{"formula": "NbTaNa₂O₆", "sg": "#83", "xc": "DFT (PBEsol)", "maximum zone-centre phonon frequency ω_max of the modelled cell [cm⁻¹]": 885.1}
{"formula": "(11-20) AlGaCu₂O₄ surface", "sg": "#164", "case": "t_film = 5.9 Å", "xc": "r2SCAN+D3(BJ)-ATM", "ionization energy [eV]": 4.79}
{"formula": "MgBe4SSe4", "sg": "Imm2", "case": "Sb substituting for S, 1 in 5", "xc": "DFT (PBE)", "total spin moment per cell [μ_B]": 1.002, "largest local spin magnetic moment μ_spin [μ_B]": 0.258}
{"formula": "VWS₄", "sg": "#187", "case": "neutral vacant S site (Va_S) (next to 3 V), 24-atom simulation cell, with respect to the elemental phases", "xc": "PET-OMat-S (machine-learned potential)", "remark": "doubtful: it includes the strain energy of another functional's geometry", "E_form [eV]": 1.67}
{"formula": "Ti₃GeO₈", "sg": "#71", "xc": "DFT (PBE)", "remark": "doubtful: the cell and its end members may not have kept one structure", "enthalpy of mixing ΔH_mix from the P42/mnm end members GeO₂ and TiO₂ [meV per atom]": 18.61}
{"formula": "Ge4SnSiN8", "sg": "R3m", "xc": "DFT (PBEsol)", "average volume per atom [Å^3/atom]": 10.2}
{"formula": "GaAlPSb", "sg": "P3m1", "xc": "DFT (PBEsol)", "second-order elastic constant C44 [GPa]": 27.42, "ν (Hill average)": 0.278, "H_V (empirical estimate) [GPa]": 4.899, "longitudinal sound velocity v_l (polycrystalline) [km s⁻¹]": 5.000, "transverse elastic wave velocity in the polycrystal [km s⁻¹]": 2.771, "elastic-constant Debye temperature T_D [K]": 316.4}
{"formula": "(110) ZnMgO₂ surface", "sg": "#123", "case": "t_film = 10.7 Å", "xc": "DFT (PBE)", "γ_surf [J/m²]": 0.72}